First-principles data

When the initial uptake of bis(ethylcyclopentadienyl)ruthenium after the inhibitor pivalic acid (100 Pa; a full layer wherever it stays) on bare TiN(100) versus amorphous Si3N4 with 4.3 NH2 and 4.3 NH per nm² (precursor at 10 Pa) is calculated with transition-state theory on rev-vdW-DF2//r2SCAN+rVV10 (no better than guessing on published processes) (remark: this method missed its lab check on sticking probabilities; first steps on ideal surfaces, not a film's selectivity; one patch of a glass that a learned potential made; the limits are for a further step that takes 1 s or no time; the slab has a lower form; this approach missed its lab check on selectivity; uptake on Si3N4 may be too low; uptake on TiN(100) may be too low), the lower-bound log₁₀ uptake-rate ratio, TiN(100)/Si<sub>3</sub>N<sub>4</sub>, at 150 °C is 71.7, the lower-bound log₁₀ uptake-rate ratio, TiN(100)/Si<sub>3</sub>N<sub>4</sub>, at 250 °C is 58.1, the lower-bound log₁₀ uptake-rate ratio, TiN(100)/Si<sub>3</sub>N<sub>4</sub>, at 350 °C is 48.9, the upper limit of lg(R_TiN(100)/R_Si<sub>3</sub>N<sub>4</sub>) at T = 150 °C is 79.3, the upper limit of lg(R_TiN(100)/R_Si<sub>3</sub>N<sub>4</sub>) at T = 250 °C is 64.2 and the upper limit of lg(R_TiN(100)/R_Si<sub>3</sub>N<sub>4</sub>) at T = 350 °C is 54.0.